| Formula | Space group | Case | Functional | Mean width of the phonons, as a share of their frequency, in r2SCAN at 300 K [%] |
|---|---|---|---|---|
| tetragonal potassium tetrahydridoborate | - | - | Boltzmann equation in r²SCAN | 30.0 |
| CdHg₄TeSe₄ | I4̄m2 | - | Boltzmann equation in r²SCAN | 9.5 |
| AlGd₃O | Pm3̄m | - | Boltzmann equation in r²SCAN | 0.8 |
| Y4Ga2O | P21/m | - | Boltzmann equation in r²SCAN | 1.6 |
| Cu3Se2S | Cmcm | - | Boltzmann equation in r²SCAN | 3.7 |
| strontium dioxide | I4/mmm | - | Boltzmann equation in r²SCAN | 56.9 |
| GdCa₄Se₅ | I4/m | temperature: 300 | Boltzmann equation in r²SCAN | 0.7 |
| CrTm₃O₆ | R3̄ | - | Boltzmann equation in r²SCAN | 1.2 |